{"formula": "atomic N adsorbed on bare CoSi2(111), ending in a Si-Co-Si trilayer", "case": "surface concentration 0.91E14 cm-2", "xc": "rev-vdW-DF2", "remark": "a bond of the surface opens", "shortest N(adsorbate)-Si(surface) bond length [Å]": 1.80}